Calculated properties

We ran DFT (PBEsol) on rhombohedral LaYAl2O6 in R32 (remark: doubtful) and found that its hole mass (harmonic mean over directions) is 0.984 m_e.
We ran DFT-LDA on monoclinic Zn5SSe2Te2 in Cm (remark: doubtful) and found that its hole mass (harmonic mean over directions) is 0.174 m_e.
When YNbO4 in P21 is calculated with DFT (PBE), the hole mass (harmonic mean over directions) is 1.738 m_e.
We ran r2SCAN+D3(BJ) on hexagonal InGaS2 in P63mc and found that its hole mass (harmonic mean over directions) is 0.406 m_e.
We ran r2SCAN+D3(BJ) on monoclinic W3MoSe3S3Te2 in Pm and found that its hole mass (harmonic mean over directions) is 0.900 m_e and its energy of mixing from W3MoS6Te2 and W3MoSe6Te2 in the Pm structure is 14.51 meV/atom.
We ran optB88-vdW on monoclinic W3MoS6Se2 in Cm and found that its hole mass (harmonic mean over directions) is 0.667 m_e.
When monoclinic BiSbTe3 in P2/m is calculated with r2SCAN+D4, the hole mass (harmonic mean over directions) is 0.053 m_e. Experiment gives BiSbTe3 (R-3m) a hole mass of 0.14 m_e (single crystal, cyclotron mass, field normal to sample surface, p-type metallic sample, Shubnikov-de Haas oscillations).
We ran DFT (PBEsol) on Sn4SeS7 in R3m (remark: doubtful) and found that its hole mass (harmonic mean over directions) is 0.990 m_e.
We ran DFT (PBE) on InGa4As2P3 in P1 and found that its hole mass (harmonic mean over directions) is 0.154 m_e.
When trigonal K3S2O in P3 is calculated with DFT (PBE) (remark: doubtful), the hole mass (harmonic mean over directions) is 3.685 m_e.
We ran PW91 on tetragonal SrCaScVO6 in I-4 (remark: doubtful) and found that its hole mass (harmonic mean over directions) is 2.146 m_e.
When hexagonal RbPb2AsBr2 in P-6m2 is calculated with optB88-vdW (remark: doubtful: the gap is so narrow that the bands may be inverted), the hole mass (harmonic mean over directions) is 0.401 m_e.
When monoclinic Cd2AlGa3S8 in C2 is calculated with DFT (PBEsol), the hole mass (harmonic mean over directions) is 0.469 m_e and the energy of mixing from CdGa2S4 and CdAl2S4 in the I-4 structure is 0.349 meV/atom.
We ran DFT (PBEsol) on Cs4Sn3PbCl12 in Im-3m and found that its hole mass (harmonic mean over directions) is 0.090 m_e.
When trigonal InGa2Al3P6 in P31m is calculated with WC, the hole mass (harmonic mean over directions) is 0.308 m_e.
We ran DFT (r2SCAN) on monoclinic Mg2Sn2SiGeO10 in Cm (remark: doubtful) and found that its hole mass (harmonic mean over directions) is 2.905 m_e.
We ran DFT (PBEsol) on Al2GaB3N6 in Cm and found that its hole mass (harmonic mean over directions) is 0.676 m_e, its shear modulus (Hill average) is 140.8 GPa, its Young's modulus (Hill average) is 355.8 GPa, its highest zone-centre vibration of the computed cell is 1038 cm⁻¹, its energy of mixing from GaBN2 and AlBN2 in the R3m structure is -2.503 meV/atom and its Poisson's ratio (Hill average) is 0.263.
When SnGeBi4Te8 in C2/m is calculated with DFT-LDA, the hole mass (harmonic mean over directions) is 0.213 m_e.
We ran DFT (PBE) on PbHg2Zn3Se6 in Cm (remark: doubtful) and found that its hole mass (harmonic mean over directions) is 0.608 m_e.
When triclinic LuScGeSiO7 in P1 is calculated with DFT (PBEsol) (remark: doubtful), the hole mass (harmonic mean over directions) is 2.739 m_e.
We ran DFT (PBE) on rhombohedral Ge3Si3N8 in R-3m and found that its hole mass (harmonic mean over directions) is 0.654 m_e, its shear modulus (Hill average) is 200.9 GPa, its Young's modulus (Hill average) is 477.3 GPa, its elastic constant C11 is 563.5 GPa, its elastic constant C12 is 123.4 GPa and its elastic constant C13 is 79.68 GPa.
We ran DFT (PBEsol) on RbZnBr3 in P63/mmc (remark: doubtful) and found that its hole mass (harmonic mean over directions) is 0.957 m_e.
We ran optB88-vdW on monoclinic Ge5SSe2Te2 in Cm and found that its hole mass (harmonic mean over directions) is 0.085 m_e.
When rhombohedral ZnCd3TeSe3 in R3m is calculated with r2SCAN+D3(BJ), the hole mass (harmonic mean over directions) is 0.247 m_e and the energy of mixing from ZnCd3Te4 and ZnCd3Se4 in the P-43m structure is 12.85 meV/atom.
When orthorhombic BaCaZnN2 in Cmcm is calculated with DFT-LDA, the hole mass (harmonic mean over directions) is 0.596 m_e.
When SnSi2S3O3 in P1 is calculated with DFT (PBEsol), the hole mass (harmonic mean over directions) is 1.881 m_e and the energy of mixing from SnSi2O6 and SnSi2S6 in the C2 structure is 38.08 meV/atom.
When Cd4P6ICl in C2 is calculated with DFT (PBEsol), the hole mass (harmonic mean over directions) is 0.507 m_e, the shear modulus (Hill average) is 25.70 GPa, the Young's modulus (Hill average) is 65.78 GPa, the highest zone-centre vibration of the computed cell is 462.5 cm⁻¹, the energy of mixing from Cd2P3I and Cd2P3Cl in the C2/c structure is 3.444 meV/atom and the Poisson's ratio (Hill average) is 0.280.
When cubic Hf4Ni4SiGe3 in P-43m is calculated with DFT (PBE), the hole mass (harmonic mean over directions) is 0.535 m_e, the highest zone-centre vibration of the computed cell is 306.8 cm⁻¹ and the energy of mixing from HfNiSi and HfNiGe in the F-43m structure is 0.109 meV/atom.
We ran DFT (r2SCAN) on Ta2Fe2BiSb in P-4m2 and found that its hole mass (harmonic mean over directions) is 0.911 m_e and its energy of mixing from TaFeSb and TaFeBi in the F-43m structure is 5.334 meV/atom.
When a sheet of BiSb5Te9 in Cm (2 layers) is calculated with PBE+D3(BJ), the hole mass (harmonic mean over directions) is 0.220 m_e.
We ran optB88-vdW on an isolated sheet of γ-indium monoselenide (3 monolayers) and found that its hole mass (harmonic mean over directions) is 2.171 m_e.
When tetragonal Pb3SSeTe in I4mm is calculated with DFT (PBEsol) (remark: doubtful: the gap is so narrow that the bands may be inverted), the hole mass (harmonic mean over directions) is 0.146 m_e.